monoclinic CuNiGe3O8 in #8 by revPBE0 => net moment 0.23 μB/atom
α-O in C2/m, at 4.5 GPa by LDA => net moment 1.00 μB/atom
rhombohedral La2FeNiO6 in #148 by r2SCAN => net moment 0.60 μB/atom
tetragonal Sm2SbO2 in #139 by PBEsol+SOC => net moment 2.03 μB/atom
orthorhombic VPSe in #71, at the lattice parameters of NbPSe by HSE06 => net moment 0.36 μB/atom
cubic Ta3Cr in #223 by r2SCAN => net moment 0.50 μB/atom
Ti2Co in I4/mmm by N12 => net moment 0.08 μB/atom
hexagonal CsGdO2 in #194 by r2SCAN => net moment 1.75 μB/atom
tetragonal Y2LuFeO in #123, under 15 GPa pressure by r2SCAN => net moment 0.36 μB/atom
Cu2SiO4 in I-42d, +1.6% biaxial strain in the (001) plane, other dimensions held by MS-B86bl => net moment 0.29 μB/atom
tetragonal NiPt2Rh in #123 by PBEsol => net moment 0.33 μB/atom
Mn7S3Te4 in Imm2 by BLYP (remark: not the ground state) => net moment 2.44 μB/atom
perovskite YRuO3, (010)-plane biaxial strain: +1.6% by HSE06 => net moment 0.20 μB/atom
hexagonal CrS in #194, at the lattice parameters of CrSe by BEEF-vdW => net moment 2.00 μB/atom
triclinic MgCo4Te2Se3 in #1 by PBEsol+SOC => net moment 0.19 μB/atom
trigonal Ru2W3CN4 in #156 by r²SCAN+rVV10 => net moment 0.14 μB/atom